formula; symmetry; functional; result; observed
NaScSe2; #166; r2SCANh; "computed least direct gap 2.97 eV; computed band gap with spin-orbit coupling 2.10 eV; density 4.09 g/cm³; energy above competing phases -141 meV/atom"; -
KNaSrTaO4F; #14; hybrid DFT (HSE06); computed least direct gap 5.65 eV; -
BeAl2O4; #51; hybrid DFT (HSE06); computed least direct gap 6.72 eV; BeAl2O4 (chrysoberyl, Pnma): band gap 9.0 eV (single crystal)
In3AlN4; Cm; hybrid DFT (HSE06); "computed least direct gap 1.47 eV; computed band gap with spin-orbit coupling 1.47 eV; density 6.31 g/cm³; energy above competing phases 126 meV/atom"; -
Zr3GeO8; #121; hybrid DFT (HSE06); "computed least direct gap 5.93 eV; computed band gap with spin-orbit coupling 5.72 eV"; -
VO2; C2/c; r2SCAN+U; computed least direct gap 1.02 eV; -
CaSb2O4; #135; hybrid DFT (HSE06); computed least direct gap 3.62 eV; -
KSnP; #186; hybrid DFT (HSE06); computed least direct gap 1.53 eV; -